First-principles data

Within HSE06, Sb2TeI2O15 [R3c] is found to have a theoretical least direct gap of 2.76 eV.
Within r2SCAN+rVV10, Ba(N3)Cl [P21/m] (remark: without LO-TO splitting) is found to have a highest zone-center phonon of 2143 cm-1.